DFT results

## Sr2SO (Pmma)
r2SCAN results
E_f: -2.49 eV per atom

## WPSe5 (C2/c)
PBEsol results
E_f: -0.04 eV per atom

## Sc3AlGaN5 (Imm2)
rSCAN results
remark: doubtful: it includes the strain energy of another functional's geometry
E_f: -1.57 eV per atom

## Ca2AuCu4As3 (P-4m2)
LAK results
remark: doubtful: it includes the strain energy of another functional's geometry
E_f: -0.46 eV per atom

## AgCu2Al4 (Cmmm)
PET-OMat-S (machine-learned potential) results
E_f: -0.07 eV per atom

## Gd2S3-type Sc2O3 (Pnma)
HSE06 results
E_f: -3.58 eV per atom
experiment: Sc2O3 (Ia-3): formation enthalpy -455.6 kcal/mol (298 K)

## Ba2CaN2 (I4/mmm)
optB88-vdW results
remark: doubtful: it includes the strain energy of another functional's geometry
E_f: -0.49 eV per atom

## Ga6AlP6Sb (R3m)
HSE06 results
remark: doubtful: it includes the strain energy of another functional's geometry
E_f: -0.46 eV per atom

## CdZn7S5Se3 (P3m1)
r2SCAN results
E_f: -0.89 eV per atom

## Hg2MnPN4 (Fmm2)
WC results
remark: doubtful: it includes the strain energy of another functional's geometry
E_f: -0.15 eV per atom

## LaPdGa2 (Cmcm)
PET-MAD-S 1.6 (machine-learned potential) results
E_f: -0.85 eV per atom

## Pt2B (Pnnm)
HSE06 results
remark: doubtful: it includes the strain energy of another functional's geometry
E_f: -0.37 eV per atom